In2GaAl4As7 [R3m], neutral In vacancy (VIn) (site 1 of 2), 42-atom cell
functional: r2SCAN
remark: doubtful: the moment doesn't fit the electron count, so bands are partly filled on this k-mesh
total spin moment per cell: 1.219 μ_B
maximum site-projected spin moment: 0.332 μ_B

InTaO4 [Pnc2], Hg-for-In substitution (HgIn), 1 in 4
functional: rev-vdW-DF2
total spin moment per cell: 0.999 μ_B
maximum site-projected spin moment: 0.220 μ_B

CrNi7 [P-6m2], Ag-for-Ni substitution (AgNi) (site 1 of 3), 1 in 21
functional: PBEsol
remark: doubtful
total spin moment per cell: 2.408 μ_B

BaMgAsF [P4/nmm], Si substituting for As, 1 in 8
functional: PBEsol
remark: doubtful
total spin moment per cell: 0.333 μ_B
maximum site-projected spin moment: 0.101 μ_B

Pd2P2O7 [C2/c], Cu-for-Pd substitution (CuPd) (site 2 of 2), 1 in 8
functional: r2SCAN+rVV10
total spin moment per cell: 1 μ_B
maximum site-projected spin moment: 0.721 μ_B

InS [Pnnm], Fe-for-S substitution (FeS), 1 in 16
functional: r2SCAN+rVV10
remark: doubtful: it relaxed to a cell whose proportions differ from the given one's by over 8%
total spin moment per cell: 2 μ_B
maximum site-projected spin moment: 2.611 μ_B

In2Se5 [I4/m], neutral Se vacancy (VSe) (4-fold site), 28-atom cell
functional: r2SCAN
remark: doubtful: the moment doesn't fit the electron count, so bands are partly filled on this k-mesh
total spin moment per cell: 1.852 μ_B
maximum site-projected spin moment: 0.228 μ_B

BiNiF6 [R-3], As-for-Bi substitution (AsBi), 1 in 4
functional: PBEsol
remark: doubtful
total spin moment per cell: 5.705 μ_B

MnS [I-4m2], In substituting for Mn, 1 in 16
functional: r2SCAN
total spin moment per cell: 4 μ_B
maximum site-projected spin moment: 4.277 μ_B

NaLiY2F8 [Cmcm], O-for-F substitution (OF) (next to 1 Na and 2 Y), 1 in 16
functional: r2SCAN
total spin moment per cell: 1 μ_B
maximum site-projected spin moment: 0.843 μ_B

TiPd6Ni [P4/mmm], neutral Pd vacancy (VPd) (site 2 of 2), 32-atom cell
functional: PBEsol
remark: doubtful: the cells may be in different spin or electronic states, so their differences needn't come from the stated change
total spin moment per cell: 0.174 μ_B

SrI4 [P-1], neutral I self-interstitial (I_i), 30-atom cell
functional: r2SCAN
total spin moment per cell: 1 μ_B
maximum site-projected spin moment: 0.325 μ_B